{"compound": "oxygen at the coincidence-lattice interface of aluminum (111) with the titanium-terminated (111) face of TiN", "system": "one solute atom per 0.90 nm², matched at 13:12 surface cells, rotated by 16.1°, TiN strained by -1.7% and -1.7%", "method": "RPBE", "remark": "not checked against measurements; an idealized interface, with no sites tried inside the TiN", "min E_seg vs. interstitial solute in bulk Al (E_seg < 0: segregation favored) [eV]": -0.42}